GFN1-xTB (tight binding) run on TiS in P-6m2, No. 187 (remark: without LO-TO splitting) finished: highest-frequency Γ mode without LO–TO splitting = 290 cm^-1